First-principles data

formula	system	method	remark	W Bader charge (ground state) [e]	net Bader charge of the core-ionized tungsten atom, core-hole charge included [e]	CLS_max − CLS_min for W 4f7/2 over like atoms (initial state) [eV]
bare W(110)	surface W atom (bonded to 10 W, and to Mo and Cl of the adsorbate; level with the adsorbate-free surface's top heavy atom; one of 2 alike) beside the adsorbed product of the step MoOCl4 → MoOCl3* + Cl*, coverage 0.88 per nm²	r²SCAN on r²SCAN+rVV10 geometries	not fully relaxed in its magnetic state; the product may have lower forms	0.19	-0.41	0.14